Simulation summary

Neutral P_Rh in MoRhP (Pnma) (24-atom supercell, elemental reference states) was studied in HSE06 (remark: doubtful: it includes the strain energy of another functional's geometry), where its defect formation energy equals 4.03 eV. Within PBEsol, Pb substituting for Ga (site 2 of 3) in La2IrPt3Ga4 (C222) (1 in 12) is found to have a substitution energy of 1.25 eV. Within HSEsol, a 2D slab of ordered BiSbSe0.5S0.5Te2 is found to have an ionization potential of 5.60 eV. SnGe2Si5 (Amm2) was studied in HSE06, where its calculated widest gap near the Fermi level equals 0.373 eV and its calculated gap between filled and empty levels equals 0.373 eV. MnPt3 (0001) (P63/mmc) (11.2 Å thick layer) was studied in r2SCAN, where its net moment equals 1.17 μB per atom. The (11-20) surface of VWAl (P3m1) (8.7 Å film) was studied in r2SCAN, where its surface energy equals 2.69 J/m². Within r2SCAN, Ta_V in Zr2V3Ir (R-3m) (1/12 substitution) is found to have a density of states within about 0.4 eV of the Fermi level of 0.758 states/eV per atom. Zr3MoC2N2 (010) (Cm) (4.8 Å thick layer) was studied in HSE06, where its calculated band gap equals 0.00 eV. Within PBEsol, TiTa2Ge2 (P4/mbm) is found to have a bulk modulus of 189 GPa. Within optB86b-vdW+U, Gd_Ru in pyrite-type ruthenium(IV) oxide (1/8 substitution) is found to have a density of states within about 0.4 eV of the Fermi level of 0.598 states/eV per atom, a spin polarisation near the Fermi level of 0.40 %, a net spin moment of the cell of 6.981 μB and a largest spin moment on one atom of 6.828 μB. Within PBEsol, the (101) surface of W5Mo (P4/mmm) (12.0 Å film) is found to have a calculated band gap of 0.00 eV. Within HISS, plutonium oxyfluoride (P4/nmm) is found to have a net moment of 1.67 μB per atom.